DFT results

- gaseous IrOCl3⁺, doublet, cation of: trichlorooxoiridium: ωB97X-D3(BJ) largest Cl-Ir-O angle 119 degrees
- gaseous IrOCl3⁻, doublet, anion of: trichlorooxoiridium: ωB97X-D3(BJ) (remark: a ground state's spin is unsure) largest Cl-Ir-O angle 146 degrees